Calculated properties

## Si hop along Si⁰–Si²⁺–O at a rough SiO2/Si(001) interface (entry 30, d(Si–Si) = 2.35 Å, ∠Si–O–Si = 144°)
HSE06 (CP2K, on a learned potential's structure, auxiliary basis: admm-tz2p) results
formation energy E_f relative to the atom in bulk crystalline Si: 5.04 eV

## P jump along the Si(1+)-O-Si(2+) bridge at a roughened Si(001)/SiO2 interface (across 19: 146° Si-O-Si angle)
HSE06 (VASP, on relaxed structures, arrangements: 3, force limit: 0.15, test path: True) results
Em: 0.56 eV

## C_Ge in the film at the a-Ti0.50(Si,Ge)0.50/Si0.5Ge0.5 interface (sample 17, site 1, neighbors: 3 Ge, 1 Si)
r2SCAN (VASP, relaxed) results
segregation energy with respect to a bulk site: 0.44 eV
ΔΦBn: -0.100 eV
volume increase due to the dopant: -19.8 Å³

## a Σ3(112) grain boundary in Cu with O in hole 1
LDA (SIESTA, on a learned potential's structure, single-ζ) results
RA product: 1.142 fΩ m²